{"formula": "HBr-treated amorphous HfO2 (bare before treatment, 10.0 HBr/nm² adsorbed)", "case": "1.20 nm^2 surface supercell", "xc": "r2SCAN+rVV10", "remark": "a rebuilt layer, which a real surface needn't reach; one patch of a glass that a learned potential made", "average Bader charge before modification on lifted surface O bonded to 3 added H [e]": -1.33, "mean q_Bader(O) after modification, lifted surface O bonded to 3 added H atoms [e]": -1.20}
{"formula": "initially bare TiN(100), after replacing 8.4 N per nm² by 2 O each", "case": "0.71 nm² cell", "xc": "r2SCAN+rVV10", "remark": "a rebuilt layer, which a real surface needn't reach", "average Bader charge before modification on lifted surface Ti bonded to 3 added O [e]": 1.84, "mean q_Bader(Ti) after modification, lifted surface Ti bonded to 3 added O atoms [e]": 2.06, "average length on the unmodified surface of the back bonds to N that stay intact, for surface Ti later lifted and bonded to 3 added O [Å]": 2.119, "d_avg of uncleaved titanium–nitrogen back bonds once the surface is modified (lifted surface Ti carrying 3 added O) [Å]": 1.881}
{"formula": "(010)-oriented NiSi (Pnma axes, b shortest) with 0.9 hydrogen atoms per square nanometer adsorbed on its previously bare surface", "case": "1.13 nm^2 surface supercell", "xc": "r2SCAN+rVV10", "remark": "the starting surface has a lower form", "mean Bader charge before modification of surface Si bonded to 1 H of the added atoms [e]": 0.27, "mean net atomic charge (Bader) after modification, surface Si with 1 added H neighbors [e]": 0.87, "bond distance before modification, averaged over the intact back bonds to the Ni and Si neighbors of surface Si that goes on to bind 1 added H [Å]": 2.349, "mean bond length of the unbroken Si–Ni and Si–Si backbonds after surface modification (surface Si bound to 1 of the added H atoms) [Å]": 2.407}
{"formula": "initially clean Cu(100) after adsorption of 1.0 I atoms per nm²", "case": "1.01 nm^2 surface supercell", "xc": "r2SCAN+rVV10", "mean Bader charge before modification of surface Cu bonded to 1 I of the added atoms [e]": -0.02, "mean net atomic charge (Bader) after modification, surface Cu with 1 added I neighbors [e]": 0.07, "average initial length of the Cu–Cu back bonds left unbroken by the modification, for surface Cu atoms that bond to 1 added I [Å]": 2.499, "average length of the unbroken Cu–Cu back bonds after surface modification, for surface Cu atoms with 1 added I attached [Å]": 2.526}